First-principles data

Crystal, Space group, Case, Theory, Remark, Formation energy E_f [eV]
Y3PtGa3Sn2, P31m, "neutral C interstitial, vs. pure elements, 27 atoms/cell", hybrid DFT (HSE06), doubtful: it includes the strain energy of another functional's geometry, 1.65
In6GaAlN8, Cm, "neutral N vacancy (site 3 of 8), 32-atom cell, from the pure elements", vdW-DF3-opt2, doubtful: it includes the strain energy of another functional's geometry, 2.90
LaTi2AlO6, Pmc21, "neutral missing Al atom, vs. pure elements, 40 atoms/cell", DFT-PBEsol, -, -0.37
ordered Cd0.2Zn0.8S, Cm, "neutral missing S atom (site 2 of 5), vs. pure elements, 30 atoms/cell", hybrid DFT (HSE06), doubtful: it includes the strain energy of another functional's geometry, 3.42
AsSeCl, -, "neutral As on the Se site in a sheet, vs. pure elements, 36 atoms/cell", DFT-PBEsol, -, 1.15
Cs2NiP2S6, P21/c, "neutral S on the P site, vs. pure elements, 44 atoms/cell", PET-OMat-S (machine-learned potential), -, 2.66
CaSb2F12, -, "neutral F vacancy (site 5 of 6) in a sheet, 30-atom cell, from the pure elements", DFT-PBEsol, -, 3.55
InAl5P6, C222, "neutral missing Al atom (site 3 of 3), vs. pure elements, 24 atoms/cell", PET-OMat-S (machine-learned potential), -, 4.95
Ag12InSn3, P4/mmm, "neutral missing Ag atom (site 2 of 5), vs. pure elements, 32 atoms/cell", TM, doubtful: it includes the strain energy of another functional's geometry, 1.03
Ga2AlPSb2, I-4m2, "neutral Ga on the Sb site, vs. pure elements, 30 atoms/cell", hybrid DFT (HSE06), doubtful: it includes the strain energy of another functional's geometry, 2.04
Nb2WMoSi8, Cmm2, "neutral missing Si atom (next to 4 Nb, 5 Si and 1 W), vs. pure elements, 36 atoms/cell", SG4, doubtful: it includes the strain energy of another functional's geometry, 3.69
Ba2LaTaO6, R-3, "neutral La on the Ba site, vs. pure elements, 30 atoms/cell", DFT (r2SCAN), -, 0.86
HfCuAl5, P4/mmm, "neutral B interstitial, 28-atom cell, from the pure elements", DFT-PBEsol, -, 1.13
Ca3UO6, R-3, "neutral H interstitial, vs. pure elements, 40 atoms/cell", MACE-MPA-0 (machine-learned potential), -, -0.36
Sc2RhGa8, Cmmm, "neutral missing Ga atom (site 3 of 3), vs. pure elements, 33 atoms/cell", DFT (r2SCAN), -, 1.20
Ba2PtCuSb2, P-6m2, "neutral C interstitial, vs. pure elements, 24 atoms/cell", PET-MAD-S 1.6 (machine-learned potential), -, 3.24
ZrCu2Zn, Fm-3m, "neutral Zr vacancy, 32-atom cell, from the pure elements", hybrid DFT (HSE06), doubtful: it includes the strain energy of another functional's geometry, 1.93
Hf3TaRu2, P4/mmm, "neutral Ru on the Ta site, vs. pure elements, 24 atoms/cell", DFT (r2SCAN), doubtful: it includes the strain energy of another functional's geometry, -0.97
CsK3Au2Sb2, Pm, "neutral Au on the Cs site, vs. pure elements, 32 atoms/cell", DFT (r2SCAN), -, 1.10
Ta2RuSi2, C2/m, "neutral missing Ta atom, vs. pure elements, 30 atoms/cell", DFT-PBEsol, -, 2.84
Zr6PdIn, Pm-3, "neutral Zr on the In site, vs. pure elements, 32 atoms/cell", hybrid DFT (HSE06), doubtful: it includes the strain energy of another functional's geometry, 1.79
TaWMo2, P4/mmm, "neutral W vacancy, 32-atom cell, from the pure elements", OFR2, doubtful: it includes the strain energy of another functional's geometry, 4.49
Lu4B3C4, P2/m, "neutral missing Lu atom (5-fold site), vs. pure elements, 44 atoms/cell", DFT-PBEsol, -, 5.87
Sc4C2F, R-3m, "neutral missing C atom, vs. pure elements, 28 atoms/cell", DFT-PBEsol, -, 2.16
HfSn3S4Se4, P3m1, "neutral missing S atom (site 1 of 4), vs. pure elements, 36 atoms/cell", rev-vdW-DF2, doubtful, 4.05
Ag6InGa8, R-3, "neutral In on the Ga site (10-fold site), vs. pure elements, 30 atoms/cell", hybrid DFT (HSE06), doubtful: it includes the strain energy of another functional's geometry, 0.25
RbCaCl3, R3c, "neutral missing Rb atom, vs. pure elements, 30 atoms/cell", PBEsol+D3, doubtful: it includes the strain energy of another functional's geometry, 6.21
Ca3Pt6PdB2, C2/m, "neutral Pt vacancy (12-fold site), 36-atom cell, from the pure elements", hybrid DFT (HSE06), doubtful: it includes the strain energy of another functional's geometry, 2.59
Ga5AlN6, C222, "neutral N vacancy (next to 1 Al and 3 Ga), 24-atom cell, from the pure elements", DFT-PBEsol, -, 4.01
Mg4TiSiO8, C2/m, "neutral O self-interstitial, vs. pure elements, 28 atoms/cell", SevenNet-0 (machine-learned potential), -, 1.28
Nb2F5, Im-3m, "neutral missing F atom (site 2 of 2), supercell of 42 atoms, under niobium-rich conditions", PET-MAD-S 1.6 (machine-learned potential), -, 1.85
InGa3N4, Pmm2, "neutral Ga vacancy (site 1 of 2), 32-atom cell, from the pure elements", DFT (LDA), doubtful: it includes the strain energy of another functional's geometry, 8.16